C54 TiSi2 in Fddd was studied in PBEsol, where its longest distance from Ti to its first shell of neighbours equals 2.751 Å.